| Compound | System | Method | Remark | Result |
|---|---|---|---|---|
| (101) surface of α-cristobalite SiO2 with a single-silanol density of 4.9 nm⁻² | C atom (in C9H23Al2O2; bonded to 3 H and Al; one of 3 alike) of the adsorbed product of the step O-SiMe3* + [AlMe2(OiPr)]2 → O-Al2Me3(OiPr)2* + SiMe4 (earlier: SiMe3(NMe2) binds at O-H and loses NMe2 as HNMe2), at a coverage of 0.61/nm² | HSE06 ΔSCF on r2SCAN+rVV10 geometries | its lab check passed, but had no case like this; the product may have lower forms | C 1s core-level binding energy (CLBE, from the surface's pre-adsorption vacuum level, aligned to one measured peak) 288.98 eV |
| bare Ru(0001) | ordered monolayer of the phosphonic acid C12H11O3P (R-PO(OH)2 → RPO3H* + ½ H2, R = biphenyl-4-yl), 3.17 molecules per nm², 1 per cell | rev-vdW-DF2 | this kind of calculation missed its lab check; such tilts were far too large | polar angle of the tail axis measured from the substrate normal 41 ° |